Simulation summary

1. (111) surface of TiN with a full NH overlayer where the next nitrogen layer would lie, surface N atom (bonded to 2 H and 3 Ti; donating 2 H bonds to N; 0.2 Å above the adsorbate-free surface's top heavy atom) beside adsorbed atomic H, coverage 1.08 per nm²: r²SCAN ΔSCF on r²SCAN+rVV10 geometries (remark: its lab check passed, but had no case like this; an idealized termination) initial-state contribution to the N 1s core-level shift relative to the substrate peak -0.06 eV
2. Si3N4 on the polar faces of GaN, N atom (bonded to 3 Si at 1.70 to 1.78 Å; 1.8 Å from the defect's centre; 3.7 Å into the amorphous Si3N4 from the interface at the N face (000-1) of GaN) at a Si dangling bond (backed by three N) (charge 0; spin moment 1 μB; 5.1 Å into the amorphous Si3N4 from the interface at the N face (000-1) of GaN) in a stack: PBEsol ΔSCF on HSE06 geometries (remark: atoms' shifts narrowly missed their lab check; one small model of the interface; includes this model's interface dipole) nitrogen 1s chemical shift excluding final-state screening, referred to the average photoemission line inside the GaN without the defect -0.78 eV, final-state shift ΔE_fin(N 1s) relative to the defect-free GaN interior mean 0.70 eV
3. SiO2 on polar GaN surfaces, N atom (bonded to 1 Si at 1.77 Å and 3 Ga at 1.98 to 2.04 Å; bonded to the added Si; 1.4 Å into the GaN from the interface at the Ga face (0001) of GaN) at a Ga dangling bond (backed by three N) with Si in place of the Ga (charge +1; spin moment 1 μB; 0.8 Å into the GaN from the interface at the Ga face (0001) of GaN) in a stack: PBEsol ΔSCF on HSE06 geometries (remark: atoms' shifts narrowly missed their lab check; one small model of the interface) initial-state component of the N 1s CLS vs. the same atom in the defect-free cell 0.97 eV, N 1s ΔBE, final-state part (with defect minus without, same atom) -0.01 eV
4. bare Cu(111), N atom (bonded to 2 C and Zr; N-C 1.45 to 1.46 Å, N-Zr 2.08 Å) of intact adsorbed Zr(NEtMe)4, coverage 0.67 per nm²: r²SCAN ΔSCF on r²SCAN+rVV10 geometries (remark: not checked against measurements) initial-state part of the N 1s shift (relative to N bonded to 2 C and Zr in gaseous Zr(NEtMe)4, after adding the adsorbate-free surface's work function) 1.52 eV
5. SiO2 on Si3N4, N atom (bonded to 2 Si at 1.62 to 1.65 Å with an angle of 135°; 3.4 Å from the defect's centre; 2.6 Å into the amorphous Si3N4 from the interface) at a Si dangling bond (backed by two N and one O) with As in place of the Si (charge -1; spin moment 1 μB; 0.1 Å into the amorphous Si3N4 from the interface) in a stack: PBEsol ΔSCF on HSE06 geometries (remark: atoms' shifts narrowly missed their lab check; one small model of the interface) initial-state component of the N 1s CLS vs. the same atom in the defect-free cell -2.18 eV, N 1s ΔBE, final-state part (with defect minus without, same atom) -0.17 eV
6. uncovered, distorted (100) face of TaN in its cubic phase, N atom (bonded to 2 C and Hf) of intact adsorbed Hf(NMe2)4, coverage 0.65 per nm²: r²SCAN ΔSCF on r²SCAN+rVV10 geometries (remark: its lab check passed, but had no case like this; the thin slab distorts; the surface is metastable, as it has a lower form; the slab is probably too thin, so it may be 0.4 eV off) initial-state contribution to the N 1s core-level shift relative to the substrate peak -0.93 eV
7. clean RuAl(110) surface, N atom (in C11H22HfN3; bonded to 2 C and Hf; one of 2 alike) of reacted HfCp(NMe2)3 (split into C11H22HfN3 (on Al and Ru) and H (on Ru)), coverage 1.00 per nm²: r²SCAN ΔSCF on r²SCAN+rVV10 geometries (remark: not checked against measurements; other products may be lower) initial-state part of the N 1s shift (relative to N bonded to 2 C and Hf in gaseous HfCp(NMe2)3, a mean over 3 such atoms, after adding the adsorbate-free surface's work function) 1.25 eV